First-principles data

The (110) face of BaVS$_3$ (space group #20) (film thickness 22.9 Å) was studied in PBEsol, where its computed band gap equals 0.0 eV.
A neutral Pt vacancy (site 3 of 3) in La2Pt4AlSi3 (space group C222) (30-atom cell) was studied in HISS, where its near-Fermi-level density of states (DOS, window half-width ≈ 0.4 eV) equals 0.416 states/eV per atom.
A $\mathrm{Cd_{In}}$ center in RuIn$_2$ (space group #123) (substituted fraction x = 1/16) was studied in HSE06, where its substitution energy E$_{sub}$ equals 0.4 eV.
Ru$_2$Ni$_3$CuAl$_6$ (space group #99) was studied in r2SCAN+SOC, where its near-Fermi-level density of states (DOS, window half-width ≈ 0.4 eV) equals 0.398 states/eV per atom.
Within BLYP, Ca$_5$MgSe$_6$ (space group #189) is found to have a conduction-band effective mass of 0.33 m0.
The (100) face of MgBiS$_2$Br (space group #12) (film thickness 6.3 Å) was studied in PBEsol, where its IP equals 5.2 eV.
MoVSe4 (space group Pm) was studied in LDA, where its near-Fermi-level density of states (DOS, window half-width ≈ 0.2 eV) equals 0.632 states/eV per atom.
Within PBEsol, Zn$_6$Sb$_3$AsO$_{12}$ (space group #7) is found to have a relative permittivity ε$_r$ (electronic contribution, averaged over directions) of 3.946 and a n$_{avg}$ (long-wavelength limit, mean over directions) of 1.986.
Within SevenNet-0 (machine-learned potential), the (010) face of TiMn$_2$Pt$_3$ (space group #65) (film thickness 17.7 Å) (remark: not the ground state) is found to have a surface energy per unit area of 1.3 J/m^2.
Within HSE12s, Mo4Cr2S4AsSe7 (space group Pm) (close pair) is found to have a computed E$_{gap}$ (HOMO-LUMO) of 0.000 eV and a highest spin magnetic moment among all atomic sites of 2.894 μB.
Within r2SCAN, a $\mathrm{Cd_{V}}$ center in C15 Laves phase TaV$_2$ (substituted fraction x = 1/16) is found to have a substitution energy E$_{sub}$ of 1.1 eV.
Within HSE06, Fe substituting for Sn in Ni3Sn (space group P63/mmc) (1 in 6) is found to have a near-Fermi-level density of states (DOS, window half-width ≈ 0.4 eV) of 0.318 states/eV per atom, a spin polarization P close to the Fermi level of -18.25 %, a M$_{tot}$ per cell of 11.7 μB and a highest spin magnetic moment among all atomic sites of 3.599 μB.
A $\mathrm{P_{Te}}$ center (site 1 of 2) in ordered Sc$_3$AsTe$_{1.5}$Se$_{0.5}$ (space group #2) (substituted fraction x = 1/9) was studied in PET-OMAD-S (machine-learned potential), where its substitution energy E$_{sub}$ equals -0.6 eV.
Within r2SCAN, the (100) face of Y$_4$SiSe$_3$ (space group #139) (film thickness 11.4 Å) is found to have a surface energy per unit area of 0.7 J/m^2.
A $\mathrm{Pt_{Au}}$ center (site 2 of 4) in Au$_4$AgCu$_2$Sn$_5$ (space group #156) (substituted fraction x = 1/12) was studied in r2SCAN+SOC, where its near-Fermi-level density of states (DOS, window half-width ≈ 0.4 eV) equals 0.368 states/eV per atom.
A $\mathrm{Nb_{Cd}}$ center in chalcopyrite CdGeAs$_2$ (substituted fraction x = 1/10) was studied in WC (remark: doubtful: the moment doesn't fit the electron count, so bands are partly filled on this k-mesh), where its M$_{tot}$ per cell equals 1.111 μB and its highest spin magnetic moment among all atomic sites equals 0.772 μB.
The (100) face of BeGeN$_2$ (space group #33) (film thickness 12.9 Å) was studied in r2SCAN (remark: doubtful: the cell isn't fully relaxed), where its IP equals 5.7 eV.
KNa$_3$Ag$_2$SbBi (space group #6) was studied in r2SCAN, where its ΔH$_{mix}$ relative to Na$_4$Ag$_2$SbBi (Amm2) and K$_4$Ag$_2$SbBi (Amm2) equals 18.39 meV/atom.
Within r2SCAN, a $\mathrm{Zr_{Al}}^{0}$ center in Zr$_3$Au$_2$Al (space group #141) (cell size N$_{atoms}$ = 48) is found to have an average outward displacement of the defect's nearest neighbors of 0.105 Å and a maximum host-atom displacement Δr$_{max}$ of 0.111 Å.
Within PBEsol, the (100) face of ordered LaP$_{0.2}$As$_{0.8}$ (space group #71) (film thickness 4.3 Å) is found to have a mean nearest-neighbour (NN) spacing of 2.811 Å, a film thickness t from the outermost nuclear positions of 1.960 Å and a shortest interatomic distance d$_{min}$ of 2.744 Å.
Within EAM (force field), Ti$_2$Mo (space group #139) is found to have a V/N of 17 A^3/atom.
Within WC, BaSrCrNbO$_6$ (space group #216) (remark: not the ground state) is found to have a highest spin magnetic moment among all atomic sites of 2.458 μB.
The (010) face of YSc$_2$Hf$_3$N$_6$ (space group #12) (film thickness 14.4 Å) was studied in BEEF-vdW, where its near-Fermi-level density of states (DOS, window half-width ≈ 0.2 eV) equals 0.356 states/eV per atom.
The (010) face of Cs$_2$SrZn$_2$Se$_4$ (space group #12) (film thickness 8.4 Å) was studied in WC, where its electron affinity (EA) equals 2.7 eV.